Computed values

Zn2ScGa3O8 (R-3m, No. 166) / MACE-MPA-0 (machine-learned potential) / volume per atom 11 A^3/atom